compound  symmetry  functional  result
BaPdAuAl2  P4/nmm  r²SCAN  unscreened plasma energy of the conduction electrons 4.42 eV; minimum Drude plasma frequency over polarization directions 3.15 eV; lowest plasmon energy 11.34 eV; localized surface plasmon resonance quality factor −ε<sub>1</sub>/ε<sub>2</sub> at 633 nm 0.82; solar absorptance α<sub>s</sub> (opaque) 34 %; daylight transmittance of a 10 nm film 33 %
Ru<sub>2</sub>ZnP  Cmcm  r²SCAN  unscreened plasma energy of the conduction electrons 4.17 eV; minimum Drude plasma frequency over polarization directions 3.45 eV; lowest plasmon energy 21.75 eV; solar absorptance α<sub>s</sub> (opaque) 50 %; daylight transmittance of a 10 nm film 29 %; hyperbolic bandwidth 0.00 eV
Ca<sub>2</sub>Mg<sub>12</sub>Al<sub>7</sub>  P-3  r²SCAN  unscreened plasma energy of the conduction electrons 5.09 eV; minimum Drude plasma frequency over polarization directions 4.41 eV; lowest plasmon energy 12.20 eV; localized surface plasmon resonance quality factor −ε<sub>1</sub>/ε<sub>2</sub> at 633 nm 0.75; solar absorptance α<sub>s</sub> (opaque) 25 %; daylight transmittance of a 10 nm film 13 %
Mg5Ag4Ga  P4/mmm  r²SCAN  unscreened plasma energy of the conduction electrons 7.52 eV; minimum Drude plasma frequency over polarization directions 7.14 eV; lowest plasmon energy 9.06 eV; localized surface plasmon resonance quality factor −ε<sub>1</sub>/ε<sub>2</sub> at 633 nm 1.1; solar absorptance α<sub>s</sub> (opaque) 17 %; daylight transmittance of a 10 nm film 22 %
Ni<sub>8</sub>As<sub>2</sub>P  Immm  r²SCAN  unscreened plasma energy of the conduction electrons 2.91 eV; minimum Drude plasma frequency over polarization directions 2.44 eV; lowest plasmon energy 19.55 eV; localized surface plasmon resonance quality factor −ε<sub>1</sub>/ε<sub>2</sub> at 633 nm 0.25; solar absorptance α<sub>s</sub> (opaque) 40 %; daylight transmittance of a 10 nm film 28 %
CsLuAgTe<sub>3</sub>  Cmcm  r2SCAN+rVV10  unscreened plasma energy of the conduction electrons 2.17 eV; minimum Drude plasma frequency over polarization directions 0.24 eV; lowest plasmon energy 11.05 eV; solar absorptance α<sub>s</sub> (opaque) 71 %; daylight transmittance of a 10 nm film 90 %; hyperbolic bandwidth 0.63 eV
Ti<sub>5</sub>Fe<sub>4</sub>Ni  P4/mmm  r²SCAN  unscreened plasma energy of the conduction electrons 3.86 eV; minimum Drude plasma frequency over polarization directions 3.37 eV; lowest plasmon energy 15.76 eV; solar absorptance α<sub>s</sub> (opaque) 44 %; daylight transmittance of a 10 nm film 20 %; hyperbolic bandwidth 0.00 eV
Y2Pt3AlSi4  P-4m2  r²SCAN  unscreened plasma energy of the conduction electrons 4.56 eV; minimum Drude plasma frequency over polarization directions 2.94 eV; lowest plasmon energy 17.77 eV; solar absorptance α<sub>s</sub> (opaque) 46 %; daylight transmittance of a 10 nm film 30 %; hyperbolic bandwidth 0.00 eV